First-principles data

## AgAl7 (space group R-3m, rhombohedral), neutral interstitial hydrogen (H_i), 32-atom cell, Ag-rich
DFT-r2SCAN results
defect formation energy: 0.82 eV

## Cu2HfSSe2 (space group P-1, triclinic), neutral copper-on-hafnium antisite (Cu_Hf), 24-atom cell, from the pure elements
DFT-r2SCAN results
defect formation energy: 4.88 eV

## S7SeSnW3 (space group P3m1, trigonal), neutral tungsten vacancy (V_W) (site 2 of 3), 36-atom cell, from the pure elements
rev-vdW-DF2 results
remark: doubtful: it includes the strain energy of another functional's geometry
defect formation energy: 5.32 eV

## Ge2Si7Sn5 (space group P1, triclinic), neutral silicon-on-tin antisite (Si_Sn) (site 3 of 5), 42-atom cell, from the pure elements
PET-OMat-S (machine-learned potential) results
defect formation energy: -0.06 eV

## InPd4Sc2Y (space group R-3m, rhombohedral), neutral scandium-on-yttrium antisite (Sc_Y), 32-atom cell, from the pure elements
MS-PBEl results
defect formation energy: -0.30 eV

## NbO10TaV2 (space group P1, triclinic), neutral oxygen vacancy (Vac_O) (site 1 of 10), 28-atom cell, from the pure elements
DFT-PBEsol results
remark: doubtful: it relaxed to a cell whose proportions differ from the given one's by over 8%
defect formation energy: 2.04 eV

## Ba2Ge3NiPt4 (space group P-4m2, tetragonal), neutral platinum vacancy (V_Pt) (site 2 of 3), 30-atom cell, from the pure elements
optB88-vdW results
remark: doubtful: it includes the strain energy of another functional's geometry
defect formation energy: 0.88 eV

## IrCuZn6 (space group Pmm2), neutral Cu vacancy, 32-atom cell, from the pure elements
DFT-HSE06 results
remark: doubtful: it includes the strain energy of another functional's geometry
defect formation energy: 0.56 eV

## AgCaLaSi3 (space group Fmmm, orthorhombic), neutral lanthanum vacancy (V_La), 24-atom cell, from the pure elements
N12 results
defect formation energy: 4.62 eV

## NbW7 (space group R-3m, rhombohedral), neutral tungsten-on-niobium antisite (W_Nb), 32-atom cell, Nb-rich
r²SCAN+D3(BJ)+SOC results
remark: doubtful: it includes the strain energy of another functional's geometry
defect formation energy: 0.32 eV

## Mg2Cu3Ge (space group R-3m), neutral Ge vacancy, 24-atom cell, from the pure elements
DFT-r2SCAN results
defect formation energy: 1.55 eV

## ordered Ta0.875Nb0.125C (space group P2/m, monoclinic), neutral tantalum vacancy (V_Ta) (site 3 of 5), 32-atom cell, from the pure elements
WC results
remark: doubtful: it includes the strain energy of another functional's geometry
defect formation energy: 4.92 eV

## NiAs-type magnesium selenide, neutral magnesium vacancy (V_Mg), 36-atom cell, Se-rich
DFT (LDA) results
remark: doubtful: it includes the strain energy of another functional's geometry
defect formation energy: 1.83 eV

## Ag5La (space group F-43m, cubic), neutral lanthanum-on-silver antisite (La_Ag) (16-fold site), 24-atom cell, La-rich
DFT (LDA) results
remark: doubtful: it includes the strain energy of another functional's geometry
defect formation energy: -0.10 eV

## SiTaW (space group Pnma, orthorhombic), neutral tantalum-on-silicon antisite (Ta_Si), 24-atom cell, from the pure elements
DFT-r2SCAN results
defect formation energy: 3.57 eV

## ordered CsCl0.25I0.75 (space group Cmmm, orthorhombic), neutral chlorine self-interstitial (Cl_i), 32-atom cell, from the pure elements
DFT-HSE06 results
remark: doubtful: it includes the strain energy of another functional's geometry
defect formation energy: 0.39 eV

## ClCu6InO8 (space group Fm-3m, cubic), neutral interstitial boron (B_i), 32-atom cell, from the pure elements
MACE-MPA-0 (machine-learned potential) results
defect formation energy: -3.20 eV

## Pd2Sc2Sn (space group R-3m, rhombohedral), neutral scandium-on-palladium antisite (Sc_Pd), 35-atom cell, from the pure elements
DFT-HSE06 results
remark: doubtful: it includes the strain energy of another functional's geometry
defect formation energy: 2.35 eV

## AsIn3N2 (space group Cm, monoclinic), neutral indium vacancy (V_In) (site 4 of 6), 36-atom cell, from the pure elements
PET-OMAD-S (machine-learned potential) results
defect formation energy: 4.48 eV

## ordered Sc0.625In0.375N (space group Cmmm, orthorhombic), neutral nitrogen vacancy (V_N) (next to 1 In and 5 Sc), 32-atom cell, from the pure elements
PET-MAD-S 1.6+D3(BJ) (machine-learned potential) results
defect formation energy: 3.69 eV

## ordered WS0.5Te1.5 (space group Pmn2_1, orthorhombic), neutral sulfur-on-tungsten antisite (S_W) (next to 6 Te), 24-atom cell, from the pure elements
rVV10 results
defect formation energy: 1.38 eV

## Ga3Sb3Y10 (space group P-62m, hexagonal), neutral interstitial hydrogen (H_i), 32-atom cell, from the pure elements
MACE-MPA-0 (machine-learned potential) results
defect formation energy: -0.90 eV

## AgHf2Zn2 (space group P4/mbm, tetragonal), neutral interstitial nitrogen (N_i), 30-atom cell, from the pure elements
MS-B86bl results
remark: doubtful: it includes the strain energy of another functional's geometry
defect formation energy: -1.59 eV

## Pd4PtSe8 (space group R-3m, rhombohedral), neutral platinum vacancy (V_Pt), 52-atom cell, from the pure elements
MS0 results
remark: doubtful: it includes the strain energy of another functional's geometry
defect formation energy: -0.55 eV

## InNb15 (space group Pm-3m, cubic), neutral niobium vacancy (V_Nb) (site 4 of 4), 32-atom cell, In-rich
DFT-HSE06 results
remark: doubtful: it includes the strain energy of another functional's geometry
defect formation energy: 3.07 eV

## Ca2Au8Sn (space group P-1), neutral Ca vacancy, 33-atom cell, from the pure elements
MACE-MPA-0 (machine-learned potential) results
defect formation energy: 2.94 eV

## Ca2Ga7Zn (space group P-4m2, tetragonal), neutral zinc-on-gallium antisite (Zn_Ga) (site 1 of 5), 30-atom cell, from the pure elements
DFT (LDA) results
remark: doubtful: it includes the strain energy of another functional's geometry
defect formation energy: 0.07 eV

## Mo3NbSe6Te2 (space group P3m1, trigonal), neutral tellurium vacancy (V_Te) (site 2 of 2), 36-atom cell, from the pure elements
DFT-r2SCAN results
remark: doubtful: it includes the strain energy of another functional's geometry
defect formation energy: 2.22 eV

## CdSTe2Zn2 (space group P3m1, trigonal), neutral tellurium-on-sulfur antisite (Te_S), 24-atom cell, from the pure elements
DFT-HSE06 results
remark: doubtful: it includes the strain energy of another functional's geometry
defect formation energy: 0.67 eV

## FrAg3S2 (space group P-3m1), neutral Ag interstitial, 36-atom cell, from the pure elements
DFT-HSE06 results
remark: doubtful: it includes the strain energy of another functional's geometry
defect formation energy: 1.58 eV

## monoclinic cobalt metagermanate, neutral germanium-on-cobalt antisite (Ge_Co) (site 2 of 2), 40-atom cell, from the pure elements
DFT-HSE06 results
defect formation energy: 2.27 eV

## Ir3W2Zn (space group P4/mmm, tetragonal), neutral tungsten-on-zinc antisite (W_Zn), 24-atom cell, from the pure elements
PET-OMat-S (machine-learned potential) results
defect formation energy: 0.88 eV